Calculations on hydrogen interstitial near the heterointerface of an amorphous La2O3 film on amorphous HfO2 (6.3 Å from interface 2 in a-La2O3, bonded to 1 O for q = +1 and to 4 La for q = -1) with HSE06 (remark: one site in one model; shallow levels aren't counted; its depth differs with its charge) yield a q(E_F = E_VBM), a-La2O3 of 1 e and an equilibrium charge state at E_F = E_C in a-La2O3 of -1 e.

Calculations on oxygen interstitial near the heterointerface of an amorphous La2O3 film on amorphous SiO2 (z = 3.2 Å into a-La2O3 (z = 0 at interface 1), bonding neighbors: q = +2, 4 La + 1 O, and q = -2, 4 La) with HISS (remark: one site in one model; shallow levels aren't counted; includes a wider rearrangement of the stack; the defect moves or rebonds away from this site; its depth differs with its charge) yield a q(E_F = E_VBM), a-La2O3 of 2 e and an equilibrium charge state at E_F = E_C in a-La2O3 of -2 e.